Task: estimate the r²SCAN result for TiWAl6 (C2/m).
Answer: mean distance d_avg of the 12 nearest atoms from the W site 2.784 Å